Compound & Symmetry & System & Method & Remark & Energy of substitution [eV] \\
\hline
SrCuF4 & I4/mcm & O substituting for F, 1 in 16 & PBEsol & doubtful & 2.91 \\
P4Zr7 & P-1 & Se substitutional on P (Se_P) (site 4 of 4), 1 out of 16 & r2SCAN & - & 0.50 \\
Al2Ga3InN6 & Pmm2 & O substitutional on N (O_N) (site 2 of 4), 1 out of 12 & MACE-MPA-0 (machine-learned potential) & - & -2.30 \\
MgPt3 & Cmmm & Li substitutional on Mg (Li_Mg), 1 out of 8 & r2SCAN+rVV10 & - & 0.47 \\
KBiO2 & C2/c & Pb substituting for Bi, 1 in 8 & vdW-DF-cx & doubtful: it includes the strain energy of another functional's geometry & 1.05 \\
Al6Fe & Cmcm & Ta substitutional on Al (Ta_Al) (site 2 of 3), 1 out of 24 & PBEsol & - & 0.02 \\
ordered GeS1.5Se0.5 & Cm & I substitutional on Se (I_Se), 1 out of 6 & r2SCAN & doubtful: it includes the strain energy of another functional's geometry & 0.94 \\
AlIrNiZr & F-43m & Tl substitutional on Al (Tl_Al), 1 out of 8 & PBEsol & - & 1.94 \\
O5SnW & C2 & Al substitutional on Sn (Al_Sn), 1 out of 4 & HSE06 & doubtful: it includes the strain energy of another functional's geometry & -1.63 \\
ordered Cd0.5Hg0.25Zn0.25Se & Amm2 & Al substitutional on Cd (Al_Cd), 1 out of 8 & PBEsol & - & 0.03 \\
CdCu2Se4Si & Pmn21 & Sn substitutional on Se (Sn_Se) (site 2 of 3), 1 out of 16 & SevenNet-0 (machine-learned potential) & - & 1.48 \\
AuLa5Ru2 & Fmmm & Co substitutional on Ru (Co_Ru), 1 out of 8 & HSE06 & - & 1.52 \\
La2MgN2 & I4/mmm & Fe substitutional on Mg (Fe_Mg), 1 out of 5 & PET-OMat-S (machine-learned potential) & - & 0.45 \\
KPO2F2 & Pnma & Si substituting for P, 1 in 4 & HSE06 & - & 1.19 \\
AlRuZr & P31m & Cd substitutional on Al (Cd_Al), 1 out of 9 & MS-PBEl & doubtful: it includes the strain energy of another functional's geometry & 1.44 \\
Cu11Al & P-62m & Pd substituting for Cu (site 4 of 4), 1 in 33 & r2SCAN & - & -0.29 \\
BaSr4InAl5 & P-6m2 & Ga substituting for Al (3-fold site), 1 in 20 & PBEsol & - & -0.50 \\
Al4GaInSb6 & Pm & Pb substitutional on In (Pb_In), 1 out of 4 & LDA & doubtful: it includes the strain energy of another functional's geometry & 1.04 \\
Mg2Mo3O8 & P63mc & Si substitutional on Mg (Si_Mg) (4-fold site), 1 out of 4 & LAK & doubtful: it includes the strain energy of another functional's geometry & 1.07 \\
ordered Cd0.5Hg0.5S & I-42d & Ga substitutional on Cd (Ga_Cd), 1 out of 8 & HSE06 & doubtful: it includes the strain energy of another functional's geometry & 0.55 \\
AgCoZr4 & P4/mcc & Hf substitutional on Zr (Hf_Zr), 1 out of 16 & SOGGA11 & - & -0.05 \\
Au2In3PtSc3 & P31m & Zn substitutional on In (Zn_In), 1 out of 9 & LDA & doubtful: it includes the strain energy of another functional's geometry & 0.38 \\
Sc4BiSe2 & P21/m & Sn substituting for Bi, 1 in 4 & PBEsol & - & -0.06 \\
B-Nb2O5 & - & Ge substitutional on Nb (Ge_Nb), 1 out of 8 & PBEsol & - & 6.05 \\